Calculated properties

Formula & System & Theory & Remark & Result \\
\hline
•N≡Si2Ga center near the Si₃N₄ interface with polar GaN surfaces & interface 1 between GaN (Ga face, (0001)) and amorphous Si₃N₄, 1.3 Å into the Si₃N₄ & DFT-HSE06 & one site in one model & net spin moment (charge state -1) 0.00 μB; length of the N atom's shortest bond, to Si (charge state -1) 1.721 Å; intrinsic atomic orbital (IAO) charge of the N atom (charge state -1) -1.02 e \\
interstitial oxygen near the interface of amorphous Al₂O₃ on (2̄01) β-Ga₂O₃ & d = 3.1 Å from interface 1 into a-Al₂O₃, first shell: 2 Al / 1 O (charge +2), 3 Al (charge -2) & DFT-HSE06 & one site in one model; its depth differs with its charge & net spin moment (charge state +1) 1 μB; length of the O atom's shortest bond, to O (charge state +1) 1.286 Å; intrinsic atomic orbital (IAO) charge of the O atom (charge state +1) -0.14 e; largest Hirshfeld spin of one atom, on O (charge state +1) 0.51 μB \\
O vacancy with added H and Cl near the interface of SiO2 on Si(001) (model 2) & z = 0.8 Å into Si, with z = 0 at interface 1 & DFT-HSE06 & one site in one model & net spin moment (charge state +1) 1 μB; largest Hirshfeld spin of one atom, on Si (charge state +1) 0.49 μB \\
V_As near the Al₂O₃/InAs(001) interface (In-terminated InAs) & 8.2 Å into the InAs from interface 2, the lower cation-terminated (001) face of InAs against Al2O3, at a site bonded to 4 In & DFT-HSE06 & one site in one model; a charge may be bound only by the small cell & net spin moment (charge state -2) 1 μB; shortest distance across the vacancy, In-In (charge state -2) 3.02 Å; largest Hirshfeld spin of one atom, on In (charge state -2) 0.16 μB \\
V_O + H near the interface of a-SiO₂ on a-InGaZnO₄ & 1.5 Å into the a-SiO₂ from interface 2 & DFT-HSE06 & one site in one model & net spin moment (charge state +1) 0.00 μB; length of the H atom's shortest bond, to Si (charge state +1) 1.465 Å; intrinsic atomic orbital (IAO) charge of the H atom (charge state +1) -0.16 e \\
Ga vacancy (V_Ga) near the heterojunction of pseudomorphic Al₀.₅Ga₀.₅N with GaN(0001) & Al₀.₅Ga₀.₅N side, 4.1 Å from interface 1, adjacent GaN (0001) with Ga polarity, 4 N bonded site & DFT-HSE06 & one site in one model & net spin moment (charge state -3) 0.00 μB; shortest distance across the vacancy, N-N (charge state -3) 3.54 Å \\
substitutional B at the Si dangling-bond site (three N neighbours) near the interface between Si₃N₄ and the polar faces of Al₀.₂₅Ga₀.₇₅N & interface 2 between Al₀.₂₅Ga₀.₇₅N (N face, (0001̄)) and amorphous Si₃N₄, 1.0 Å into the Si₃N₄ & DFT-HSE06 & one site in one model & net spin moment (charge state 0) 0.00 μB; length of the B atom's shortest bond, to N (charge state 0) 1.485 Å; intrinsic atomic orbital (IAO) charge of the B atom (charge state 0) 0.45 e \\
B incorporated in place of trivalent Ge (bonded to three Ge) near the interface of the Al₂O₃/Ge(001) stack & 0.5 Å into the germanium from its lower (001) interface with Al₂O₃ (interface 2) & DFT-HSE06 & one site in one model & net spin moment (charge state 0) 0.00 μB; length of the B atom's shortest bond, to Ge (charge state 0) 2.069 Å; intrinsic atomic orbital (IAO) charge of the B atom (charge state 0) -0.31 e \\
H_i near the a-HfO₂/a-SiO₂ interface & within amorphous HfO₂, 0.1 Å off interface 1, attached to 1 O in charge state q = +1, to 1 Si in charge state q = -1 & DFT-HSE06 & one site in one model & net spin moment (charge state -1) 0.00 μB; length of the H atom's shortest bond, to Si (charge state -1) 1.458 Å; intrinsic atomic orbital (IAO) charge of the H atom (charge state -1) -0.17 e \\
C on Si's site near the interface of nitrided SiO2 on the polar faces of 4H-SiC & d = 1.9 Å into a-SiO₂ from interface #2, 4H-SiC(0001̄) (C face)/SiO₂ (nitrided), site CN = 4 (to O) & DFT-HSE06 & one site in one model & net spin moment (charge state +1) 1 μB; length of the C atom's shortest bond, to O (charge state +1) 1.274 Å; intrinsic atomic orbital (IAO) charge of the C atom (charge state +1) 0.82 e; largest Hirshfeld spin of one atom, on C (charge state +1) 0.57 μB \\
Si dangling bond (backed by two N and one O) with added S near the interface of SiO2 on Si3N4 & 0.7 Å into the a-Si₃N₄ from interface 2 & DFT-HSE06 & one site in one model; the passivant also bonds to other atoms & net spin moment (charge state +1) 0.00 μB; length of the S atom's shortest bond, to O (charge state +1) 1.844 Å; intrinsic atomic orbital (IAO) charge of the S atom (charge state +1) 0.11 e \\
near-interface O vacancy in Al₂O₃/In₀.₅Ga₀.₅As(110) & 0.8 Å into the amorphous Al2O3 from interface 2, the lower (110) face of In0.5Ga0.5As against Al2O3, at a site bonded to 2 Al + 1 Ga & DFT-HSE06 & one site in one model & net spin moment (charge state -2) 0.00 μB; shortest distance across the vacancy, Al-Ga (charge state -2) 2.50 Å \\
nitrogen substituting for oxygen near the interface of amorphous Al₂O₃ on amorphous InGaZn₄O₇ & 2.3 Å from interface 1 in a-Al₂O₃, coordinated by 4 Al & DFT-HSE06 & one site in one model; its depth differs with its charge & net spin moment (charge state +2) 1 μB; length of the N atom's shortest bond, to O (charge state +2) 1.325 Å; intrinsic atomic orbital (IAO) charge of the N atom (charge state +2) -0.41 e; largest Hirshfeld spin of one atom, on N (charge state +2) 0.55 μB \\
Si vacancy with added 2 H near the interface of HfO2/SiO2 on Si(001) & at a depth of 3.0 Å in Si, measured from interface 1 between its upper (001) face and SiO₂ & DFT-HSE06 & one site in one model & net spin moment (charge state -1) 1 μB; largest Hirshfeld spin of one atom, on Si (charge state -1) 0.28 μB \\
N on O's site with added H near the interface of amorphous Al2O3 on amorphous InGaZnO4 & 2.7 Å into the amorphous Al2O3 from interface 1 & DFT-HSE06 & one site in one model; the passivant doesn't stay bonded at the defect & net spin moment (charge state +2) 0.00 μB \\
H_i defect near the interface of the h-BN/monolayer WSe₂ heterostack & site 0.5 Å deep in the WSe₂ monolayer from interface 2, bound to 1 N (charge +1) or to 1 B (charge -1) & HSE06+D3(BJ) & one site in one model & net spin moment (charge state +1) 0.00 μB; length of the H atom's shortest bond, to N (charge state +1) 1.062 Å; intrinsic atomic orbital (IAO) charge of the H atom (charge state +1) 0.32 e \\